Computed values

A substitutional Sn atom in diamond cubic elemental silicon (space group Fd-3m, cubic) (charge 0, atom: Si with 3 Si at 2.34 Å and 1 Sn at 2.53 Å, 2.5 Å from the defect) was studied in r2SCAN ΔSCF (remark: such values missed their lab check; one k-point can split like atoms by about 0.3 eV; the frozen core may make Si's shifts 10 to 20% too large), where its Si 2p core-electron binding energy shift (ΔCEBE) relative to the pristine lattice equals -0.15 eV, its initial-state term of ΔEB(Si 2p) (defective minus perfect crystal) equals -0.10 eV and its final-state term of the Si 2p CLS (referenced to the defect-free bulk) equals -0.05 eV.

Within r2SCAN ΔSCF on r2SCAN+rVV10 geometries, a Si atom (bonded to 3 Cl and Si; one of 2 alike) of intact adsorbed Si2Cl6 on pristine α-Al2O3(0001) (surface coverage 0.73 nm⁻²) (remark: not checked against measurements; at best metastable, as a reacted form is lower) is found to have a Si 2p3/2 binding energy shift relative to Si bonded to 3 Cl and Si in gas-phase Si2Cl6 of 0.00 eV, a ΔBE_initial-state(Si 2p3/2) vs. Si bonded to 3 Cl and Si in Si2Cl6(g) of 0.92 eV and a core-hole screening contribution to the Si 2p3/2 binding energy shift with respect to Si bound to 3 Cl and another Si in gaseous Si2Cl6 of -0.92 eV.

Within RPBE//rev-vdW-DF2, the reaction Co(Cp)* → Co(cyclo[CCHCHCHCH])* + H* on Co/Si-terminated CoSi(100) is found to have an activation barrier relative to the adsorbed reactant of 1.04 eV.

Within harmonic transition-state theory on RPBE//rev-vdW-DF2, the decomposition of the HCl adsorbate to Cl and H adatoms on aluminum-terminated theta-CuAl2(001) is found to have a log10 of the forward rate constant in s⁻¹ at 200 °C of 11.0, a log10 of the forward rate constant in s⁻¹ at 300 °C of 11.2, a log10 of the forward rate constant in s⁻¹ at 400 °C of 11.3, a log10 of the reverse rate constant in s⁻¹ at 300 °C, per site at unit coverages of -0.1 and a log10 of the fraction of gas-phase collisions with the surface that lead to reaction at 300 °C of -2.6.

S at the Cu Σ11 (332) symmetric tilt GB with [1-10] tilt axis (fcc) (1 solute atom per 1.20 nm²) was studied in PBEsol (remark: only its sign in r2SCAN was checked against measurements), where its free-surface minus interface segregation energy per solute atom (Rice-Wang, negative = embrittling), with the most stable site on either fracture surface equals -1.70 eV.

CH2CHO adsorbed on Ir(111) was studied in rev-vdW-DF2, where its shortest C–Ir bond length between adsorbate and surface equals 2.17 Å, its shortest O–Ir bond length between adsorbate and surface equals 2.08 Å, its longest C-H bond length in the adsorbate equals 1.13 Å, its C–C bond length in the adsorbate equals 1.43 Å and its C–O bond distance in the adsorbate equals 1.30 Å.

Within transition-state theory on optB88-vdW//r2SCAN+rVV10, the reaction Hf(NO3)4 → HfN4O12* (with its ring open) at a full inhibitor layer of butanethiol (bound by BuSH → C4H9S* + ½ H2; 5.7 per nm²) on clean Ru(0001) surface (1.57 nm² supercell, gas pressure 10 Pa) (remark: not checked against measurements; an unconfirmed saddle; the inhibitors move aside, over an unknown barrier; with estimated vibrations) is found to have a log10 of the reactive uptake coefficient at 250 °C of -22.4.

One Cl2 molecule in densified amorphous SiO2 network (guest stationary in the most stable position of one cell, its centre 2.75 Å from the nearest atom of the empty glass, nearest guest–host pair Cl–O at 2.80 Å) was studied in r2SCAN+rVV10 (remark: the glass is a bond-switching model; for the intact gas, which may also react with the glass), where its highest harmonic frequency from the guest-only partial Hessian equals 550 1/cm, its guest harm. vib. freq. (2nd highest, glass fixed) equals 190 1/cm, its 3rd highest harmonic eigenfrequency of the guest with the glass immobilised equals 140 1/cm, its rigid-host harmonic frequency ω of guest mode 4 (in descending order of frequency) equals 110 1/cm, its rigid-host harmonic frequency ω of guest mode 5 (in descending order of frequency) equals 80 1/cm and its rigid-host harmonic frequency ω of guest mode 6 (in descending order of frequency) equals 70 1/cm.

cubic PdAl2 (space group Fm-3m, cubic) (r2SCAN lattice parameters and atomic positions) was studied in r2SCAN with spin–orbit coupling, where its ρλ at constant λ equals 7.92 ×10⁻¹⁶ Ω m².

the gas-phase reaction Ru(CO)3(tBu-dad) → Ru(CO)3 + tBu-dad (tBu-dad: 1,4-di-tert-butyl-1,4-diazabutadiene) was studied in r2SCAN-D4//PBE0-D3(BJ) (remark: not checked against measurements; the program warned about an electronic state), where its DH_298 (bond dissociation enthalpy) equals 286.4 kJ/mol.

an isolated neutral F–Ta atom pair (zero of energy at infinitely separated atoms, lowest electronic state obtained) was studied in scalar-relativistic MP2 (remark: not checked against measurements), where its interatomic potential energy U(r) at r = 0.5 Å equals 947.1 eV, its interatomic potential energy U(r) at r = 0.6 Å equals 512.3 eV and its interatomic potential energy U(r) at r = 0.7 Å equals 282.6 eV.

a single Ni atom adsorbed on W(110) was studied in RPBE (remark: the same calculation in r2SCAN+rVV10 missed its lab check on barriers), where its surface migration energy by the hopping mechanism, easiest direction equals 0.440 eV.

Within r2SCAN-D4//ωB97X-D3(BJ), the reaction BHF(g) + e⁻ → BF(g) + H⁻(g) (remark: not checked against measurements) is found to have a thermochemical threshold at 0 K of 1.69 eV.

Within r2SCAN+rVV10, adsorbed MoO2Cl2 on a fluorinated monoclinic ZrO2 (-111) surface carrying 18.0 F atoms per nm² (undissociated, 0.75 molecules/nm²) (remark: the surface is metastable, as it has a lower form; a bond of the surface opens) is found to have a deformation energy of the substrate of 0.69 eV, an energy cost of distorting the adsorbate from its free geometry to its adsorbed geometry of 0.40 eV, an adsorbate-surface interaction energy relative to the deformed fragments of -2.14 eV, a dispersion component of the adsorption energy from the nonlocal correlation functional of -0.41 eV, a ΔZPE of adsorption of 0.04 eV and a largest harmonic wavenumber of the adsorbed species of 1045 1/cm.

the gas-phase reaction HfCp2Cl2 + cyclo[NHSiH2NHSiH2] → Hf(NHSiH2NHSiH2Cl)Cp2Cl (second reactant: a molecular model of a silazane ring of two Si; surface modeled: silicon nitride) was studied in transition-state theory with Eckart tunneling on ωB97M-V//ωB97X-D3(BJ) (remark: not checked against measurements; a structure keeps a stray imaginary mode), where its log10 P_rxn (per collision, T = 100 °C, high-pressure limit) equals -9.2, its log10 P_rxn (per collision, T = 200 °C, high-pressure limit) equals -8.8, its log10 P_rxn (per collision, T = 300 °C, high-pressure limit) equals -8.5 and its log10 P_rxn (per collision, T = 400 °C, high-pressure limit) equals -8.3.

An In atom (bonded to 5 O; 3.80 Å from the defect) at an O vacancy holding one H (charge -1; as H on metal; the missing O was bonded to 1 In, 1 Ga and 2 Zn; nearest metals Ga at 1.9 Å, In at 2.2 Å, Zn at 2.2 Å, Zn at 2.7 Å and Zn at 3.6 Å) in amorphous InGaZnO4 (cooled at 270 K/ps) was studied in LAK on r2SCAN geometries (remark: such values missed their lab check, which had only other elements; a learned potential made the glass; it may ionize in a larger cell; metals trap two of the electrons, and in HSE06 such forms are almost never as stable as charge +1), where its ¹¹⁵In quadrupolar coupling constant C_Q equals 162 MHz.